Compound; System; Functional; Remark; ¹⁷O hyperfine coupling (Axx + Ayy + Azz)/3 [MHz]; ¹⁷O dipolar hyperfine coupling T (A∥ = a_iso + 2T) [MHz]; ¹⁷O quadrupolar coupling constant CQ [MHz]; Spin-up minus spin-down electron count in the atom's Voronoi cell [electrons]
alpha-quartz SiO₂; As–Zr complex (As_Si–Zr_Si), charge 0, spin 1/2, about C1 symmetry, nucleus: O with 1 Si at 1.63 Å and 1 As at 1.75 Å, 1.75 Å from the atom with the most spin; PBEsol on HSE06 geometries; this charge is never the stable one; -40.4; -9.95; -6.96; 0.059